Task: estimate the r2SCAN+rVV10 result for C2H8NNaO6P2 in P-1.
Answer: electron effective mass at 26° from [101] 0.71 m_0, electron effective mass at 7° from [110] 0.76 m_0 and electron effective mass at 12° from [11̄1̄] 1.0 m_0

Q: What does r2SCAN+U give for SrCaMnO4 in I4mm?
A: The in-plane (ab) electron effective mass is 0.29 m_0.

Q: What does r2SCAN+U give for CrP4O11 in P21/c?
A: The m_e* along b is 9.0 m_0 and the electron effective mass at 2° from the a axis is 14 m_0.

Q: What does r²SCAN give for orthorhombic barium metaniobate in C222₁?
A: The a-axis electron effective mass is 0.57 m_0, the electron effective mass m_e* along the c direction is 7.8 m_0 and the m_e* along b is 8.4 m_0.

Q: What does r²SCAN give for Sr3Al2N4 in Pnna?
A: The m_e* along b is 0.33 m_0, the a-axis electron effective mass is 0.42 m_0 and the electron effective mass m_e* along the c direction is 0.43 m_0.

Q: What does r2SCAN+U give for orthorhombic CrCd₂LiF₈ in Cmmm?
A: The a-axis electron effective mass is 0.95 m_0, the m_e* along b is 2.4 m_0 and the electron effective mass m_e* along the c direction is 4.4 m_0.

Q: What does r²SCAN give for monoclinic OsSr₂LiN₄ in P2₁/m?
A: The m_e* along b is 2.1 m_0, the electron effective mass m_e* at 3° from c is 4.7 m_0 and the effective mass of electrons at an angle of 3° to the normal of the (100) plane is 19 m_0.

Q: What does r2SCAN+U give for monoclinic V₃SrNa₂O₉ in P2₁/c?
A: The effective mass of electrons at an angle of 4° to the normal of the (100) plane is 4.1 m_0.

Task: estimate the r2SCAN+rVV10 result for triclinic C₆H₁₄Cl₃N₂NaO₈ in P1̄.
Answer: m_e* along [110] 3.4 m_0 and electron effective mass at 16° from [11̄0] 6.1 m_0

Q: What does r2SCAN+rVV10 give for monoclinic U₂ScCs₃Te₆ in C2/m?
A: The electron effective mass at 2° from the a axis is 0.37 m_0, the m_e* along b is 0.39 m_0 and the conduction-band effective mass at 2° from the normal to the (001) plane is 0.72 m_0.

Task: estimate the r²SCAN result for orthorhombic CuY₂KS₄ in Cmcm.
Answer: a-axis electron effective mass 0.33 m_0, m_e* along b 0.99 m_0 and electron effective mass m_e* along the c direction 2.8 m_0

Task: estimate the r²SCAN result for monoclinic ordered Sn₀.₅Si₀.₅PO₄ in C2/m.
Answer: m_e* along b 1.3 m_0, electron effective mass m_e* at 12° from c 1.3 m_0 and effective mass of electrons at an angle of 12° to the normal of the (100) plane 2.2 m_0

Task: estimate the r2SCAN+rVV10 result for hexagonal InK₆Te₄Cl in P6₃mc.
Answer: in-plane (ab) electron effective mass 0.38 m_0 and electron effective mass m_e* along the c direction 0.43 m_0

Q: What does r2SCAN+rVV10 give for orthorhombic RbGe₂Br₅ in Cmcm?
A: The a-axis electron effective mass is 0.081 m_0, the electron effective mass m_e* along the c direction is 2.1 m_0 and the m_e* along b is 4.8 m_0.

Task: estimate the r2SCAN+U result for monoclinic WCaF₅ in C2/c.
Answer: electron effective mass m_e* along the c direction 0.59 m_0, m_e* along b 0.68 m_0 and electron effective mass perpendicular to the bc plane 0.84 m_0

Task: estimate the r2SCAN+rVV10 result for triclinic C₁₄H₁₄IN₃ in P1̄.
Answer: electron effective mass at 18° from [111̄] 1.8 m_0, effective mass of electrons at an angle of 17° to the crystallographic b axis 3.7 m_0 and electron effective mass at 22° from [11̄1] 46 m_0

Task: estimate the r2SCAN+U result for trigonal MoTl₃Li₂F₉ in P3̄m1.
Answer: in-plane (ab) electron effective mass 25 m_0 and electron effective mass m_e* along the c direction 17 m_0

Q: What does r2SCAN+U give for monoclinic PaCo₂K₃O₆ in C2/m?
A: The a-axis electron effective mass is 3.6 m_0 and the m_e* along b is 4.0 m_0.

Q: What does r²SCAN give for monoclinic WTiAgO₆ in C2/c?
A: The electron effective mass at 24° from [101] is 1.1 m_0, the m_e* along b is 4.3 m_0 and the electron effective mass at 9° from [101̄] is 4.7 m_0.

Q: What does r2SCAN+rVV10 give for monoclinic HgMg₂Se₃ in Cc?
A: The conduction-band effective mass at 30° from the normal to the (001) plane is 0.18 m_0, the m_e* along b is 0.20 m_0 and the electron effective mass at 30° from the a axis is 0.20 m_0.

Task: estimate the r2SCAN+rVV10 result for Hg2AsCl in Pmma.
Answer: m_e* along b 0.050 m_0, electron effective mass m_e* along the c direction 0.23 m_0 and a-axis electron effective mass 0.28 m_0

Q: What does r²SCAN give for tetragonal Rb₃Ta(O₂)₄ (rubidium tetraperoxotantalate) in I4̄2m?
A: The in-plane (ab) electron effective mass is 2.6 m_0 and the electron effective mass m_e* along the c direction is 0.82 m_0.

Task: estimate the r2SCAN+U+rVV10 result for Rb2MoBrCl6 in P1.
Answer: conduction-band effective mass at 11° from the normal to the (001) plane 6.3 m_0, electron effective mass at 8° from [11̄0] 24 m_0 and electron effective mass at 17° from [110] 49 m_0

Task: estimate the r²SCAN result for Ba2CrNpS6 in C2/m.
Answer: electron effective mass perpendicular to the bc plane 0.60 m_0, electron effective mass m_e* along the c direction 2.8 m_0 and m_e* along b 2.9 m_0